| Crystal | Symmetry | System | Method | Remark | Result | measured |
|---|---|---|---|---|---|---|
| cubic Hf$_{3}$GeO$_{8}$ | P-43m, no. 215 | Zr at the Hf position, 1 in 6 | GGA-PBE | - | a 5.067 angstrom; mean distance between the dopant and its 8 nearest neighbours 2.233 angstrom; atomic volume change ΔΩ/Ω$_{0}$ 0.404 % | - |
| B2 CoTi | Pm-3m, no. 221 | (110) facet, 8.4 Å film | vdW-DF2 | - | calculated E$_{gap}$ 0.00 eV | bulk CoTi (Pm-3m): band gap 0 eV (a metal, no gap) |
| tetragonal MgSnSe$_{2}$ | P4/mmm, no. 123 | - | MACE-MPA-0 (machine-learned potential) | doubtful: the cell and its end members may not have kept one structure | mixing enthalpy with respect to Fm-3m SnSe and Fm-3m MgSe 83.43 meV atom⁻¹ | - |
| monoclinic WSSe | Cm, no. 8 | sheet, 3 layers | r2SCAN+D3(BJ) | doubtful | ionization energy 5.17 eV | - |